compound	space group	method	remark	ΔHf [eV per atom]
ZnHfMg	No. 107	PBEsol	-	-0.07
GaTlSSe	No. 12	LDA	doubtful: it includes the strain energy of another functional's geometry	-0.33